Calculated properties

compound & symmetry & case & method & remark & substitution energy [eV] \\
\hline
In7GaP6Sb2 & Cm & Al substituting for In (site 4 of 5), 1 in 14 & vdW-DF3-opt2 & doubtful: it includes the strain energy of another functional's geometry & -0.66 \\
Cu3Nb2O8 & P-1 & Ce substituting for Nb, 1 in 4 & PBEsol & not the ground state; doubtful & -0.26 \\
Cd7Se2Te5 & R3m & substitutional Hg impurity at the Cd site (site 4 of 7), 1 in 21 & MACE-MPA-0 (machine-learned potential) & - & 0.75 \\
Mn5O8 & R-3m & substitutional P impurity at the O site (3-fold site), 1 in 16 & r²SCAN & - & 3.19 \\
TiW2NbSe8 & P-6m2 & substitutional Sb impurity at the W site, 1 in 8 & rVV10 & - & 3.51 \\
MgBi4O8 & P-1 & substitutional N impurity at the O site (next to 3 Bi), 1 in 16 & r²SCAN & - & 4.38 \\
Mg9Si5 & P63/m & substitutional Mn impurity at the Mg site (4-fold site), 1 in 18 & SevenNet-l3i5 (machine-learned potential) & - & 0.42 \\
CaNiF6 & R-3 & substitutional Cl impurity at the F site, 1 in 24 & r²SCAN & - & 1.95 \\